{"compound": "PdAl2F8", "space_group": "C2/m, #12", "method": "HSE06", "theoretical E_g (direct) [eV]": 3.93}
{"compound": "Sr4AgO4(O2)", "space_group": "C2/c, #15", "method": "HSE06", "theoretical E_g (direct) [eV]": 2.04}
{"compound": "Nd2Ti3O9", "space_group": "Cm, #8", "method": "HSE06", "remark": "4f levels left out", "theoretical E_g (direct) [eV]": 3.90}
{"compound": "YWN3", "space_group": "Pna21", "method": "HSEsol", "theoretical E_g (direct) [eV]": 2.16, "ρ [g/cm^3]": 8.94, "signed distance to the hull of all other phases (positive above) [meV/atom]": 11}
{"compound": "silver bismuth sulphide", "space_group": "C2/c, #15", "method": "r2SCAN+rVV10", "theoretical E_g (direct) [eV]": 1.21}
{"compound": "In2SbSeS", "space_group": "P-3m1", "method": "HSE06", "theoretical E_g (direct) [eV]": 0.53, "theoretical SOC-corrected band gap [eV]": 0.23}
{"compound": "K3Au3Br8", "space_group": "C2/c, #15", "method": "HSE06", "theoretical E_g (direct) [eV]": 0.83, "theoretical SOC-corrected band gap [eV]": 0.81}
{"compound": "LaHoSiO4Te", "space_group": "Pbcm, #57", "method": "HSE06", "remark": "4f levels left out", "theoretical E_g (direct) [eV]": 2.89, "theoretical SOC-corrected band gap [eV]": 2.80}
{"compound": "SnMoO4F2", "space_group": "P-1, #2", "method": "HSE06", "theoretical E_g (direct) [eV]": 4.26, "theoretical SOC-corrected band gap [eV]": 4.21}
{"compound": "NaCl-type cadmium monosulfide", "method": "r2SCANh", "theoretical E_g (direct) [eV]": 2.99, "ρ [g/cm^3]": 5.94, "signed distance to the hull of all other phases (positive above) [meV/atom]": 88, "expt.": "CdS (P63mc): band gap = 2.42 eV (bulk), density = 4.82 g/cm³ (300 K)"}
{"compound": "Sr9Bi2Te6", "space_group": "P-3m1, #164", "method": "HSE06", "theoretical E_g (direct) [eV]": 1.79, "theoretical SOC-corrected band gap [eV]": 1.05}
{"compound": "Ca5MgO6", "space_group": "P-3m1", "method": "HSE06", "theoretical E_g (direct) [eV]": 5.91}